Calculated properties

r2SCAN+rVV10//rev-vdW-DF2 gives Ni2Zn11 [I-43m] (remark: not checked against measurements) a harmonic free energy of formation at 200 °C of -0.155 eV/atom, a harmonic free energy of formation at 300 °C of -0.152 eV/atom and a harmonic free energy of formation at 400 °C of -0.149 eV/atom.

rev-vdW-DF2 predicts that Ni$_{2}$B [I4/mcm] (remark: not checked against measurements) has a harmonic free energy of formation at 200 °C of -0.306 eV/atom, a harmonic free energy of formation at 300 °C of -0.309 eV/atom and a harmonic free energy of formation at 400 °C of -0.311 eV/atom.

r2SCAN+rVV10//rev-vdW-DF2 gives Ni$_{3}$P [I-4] (remark: not checked against measurements) a harmonic free energy of formation at 200 °C (from solid Ni and black phosphorus) of -0.450 eV/atom, a harmonic free energy of formation at 300 °C (from solid Ni and black phosphorus) of -0.451 eV/atom and a harmonic free energy of formation at 400 °C (from solid Ni and black phosphorus) of -0.452 eV/atom.

optB88-vdW//rev-vdW-DF2 gives Ru$_{5}$Si$_{3}$ [Pbam] (remark: not checked against measurements) a harmonic free energy of formation at 200 °C of -0.354 eV/atom, a harmonic free energy of formation at 300 °C of -0.357 eV/atom and a harmonic free energy of formation at 400 °C of -0.360 eV/atom.

rev-vdW-DF2 predicts that C11b MoSi$_{2}$ (remark: not checked against measurements) has a harmonic free energy of formation at 200 °C of -0.437 eV/atom, a harmonic free energy of formation at 300 °C of -0.435 eV/atom and a harmonic free energy of formation at 400 °C of -0.433 eV/atom.

optB88-vdW//rev-vdW-DF2 predicts that MoOBr3 [P21/c] (remark: not checked against measurements; open d shells are described poorly without a U) has a harmonic free energy of formation at 200 °C (from solid Mo and O2 gas at 1 bar and Br2 gas at 1 bar) of -0.920 eV/atom, a harmonic free energy of formation at 300 °C (from solid Mo and O2 gas at 1 bar and Br2 gas at 1 bar) of -0.857 eV/atom and a harmonic free energy of formation at 400 °C (from solid Mo and O2 gas at 1 bar and Br2 gas at 1 bar) of -0.795 eV/atom.

rev-vdW-DF2 predicts that IrF$_{4}$ [Fdd2] (remark: not checked against measurements; open d shells are described poorly without a U) has a harmonic free energy of formation at 200 °C (from solid Ir and F2 gas at 1 bar) of -1.103 eV/atom, a harmonic free energy of formation at 300 °C (from solid Ir and F2 gas at 1 bar) of -1.039 eV/atom and a harmonic free energy of formation at 400 °C (from solid Ir and F2 gas at 1 bar) of -0.976 eV/atom.

rev-vdW-DF2 predicts that MoCl$_{5}$ [P-1] (remark: not checked against measurements; has imaginary modes; open d shells are described poorly without a U) has a harmonic free energy of formation at 200 °C (from solid Mo and Cl2 gas at 1 bar) of -0.672 eV/atom, a harmonic free energy of formation at 300 °C (from solid Mo and Cl2 gas at 1 bar) of -0.610 eV/atom and a harmonic free energy of formation at 400 °C (from solid Mo and Cl2 gas at 1 bar) of -0.550 eV/atom.